Computed values

InGaZnO4 in the amorphous phase, O atom (neighbours In at 2.09 Å (which has 5 O), In at 2.10 Å (5 O), In at 2.14 Å (5 O); 2.63 Å from the defect) at an O vacancy (charge +2; the missing O was bonded to 2 In and 2 Zn; nearest metals Zn at 2.2 Å, In at 2.4 Å, In at 2.4 Å, Ga at 3.0 Å and Zn at 3.5 Å), 1 eV broadening, energy scale calibrated to ZnO's measured peak by r2SCAN with half a core hole (remark: such values missed their lab check; a learned potential made the glass; includes a lasting rearrangement of the glass) → oxygen K-edge XAS onset (0.25 Mb cross-section threshold) 530.65 eV, center of gravity of the O K-edge absorption from 528 to 548 eV 538.30 eV, energy position of peak 1 of 3 in the O K-edge X-ray absorption near-edge structure 532.8 eV, position of the 2nd of 3 oxygen K-edge absorption peaks 535.8 eV, O K-edge absorption peak energy (3rd of 3 peaks) 538.2 eV
amorphous 3:1:1 indium-gallium-zinc oxide, random O atom, defect-free by r2SCAN with a full core hole (remark: such values missed their lab check; a learned potential made the glass) → mean O K-edge absorption onset over 32 sites (cross-section threshold 0.25 Mb, 1 eV broadening, calibrated to the measured ZnO peak) 531.81 eV, minimum O K-edge absorption onset over 32 sites (cross-section threshold 0.25 Mb, 1 eV broadening, calibrated to the measured ZnO peak) 530.67 eV, O K-edge XANES onset energy (maximum across 32 sites, 0.25 Mb cross-section criterion, 1 eV broadening, energy scale aligned with the measured ZnO peak) 532.84 eV, 1σ spread in the O K-edge onset energy across 32 sites 0.47 eV, ⟨E_onset⟩ of O K-edge XAS over the 8 sites bound to 2 In and 1 Ga (σ = 0.25 Mb, 1 eV smearing, energy scale set by the measured ZnO peak) 531.93 eV, O K-edge XAS onset energy averaged over the 3 sites coordinated by 2 In, 1 Ga and 1 Zn (at a cross section of 0.25 Mb, broadened by 1 eV, aligned to the experimental ZnO peak) 532.28 eV
amorphous In-Ga-Zn oxide (In:Ga:Zn = 5:1:3), O atom (neighbours Ga at 1.93 Å (which has 5 O), Zn at 2.04 Å (4 O), Zn at 2.08 Å (5 O), In at 2.21 Å (6 O)), defect-free, quenched sample 3, 1 eV broadening, energy scale calibrated to ZnO's measured peak by LAK with a full core hole on r2SCAN geometries (remark: such values missed their lab check; a learned potential made the glass) → oxygen K-edge XAS onset (0.25 Mb cross-section threshold) 531.65 eV, center of gravity of the O K-edge absorption from 528 to 548 eV 538.78 eV, energy position of peak 1 of 4 in the O K-edge X-ray absorption near-edge structure 533.7 eV, position of the 2nd of 4 oxygen K-edge absorption peaks 537.1 eV, O K-edge absorption peak energy (3rd of 4 peaks) 541.3 eV, 4th peak energy in O K-XANES (of 4 peaks) 546.7 eV